Computed values

As1 In3 P2 [Imm2] by HSE06 -> calculated electronic band gap 1.01 eV
Mg6 S2 Se1 Te3 [Cm] by EV93 -> calculated electronic band gap 2.31 eV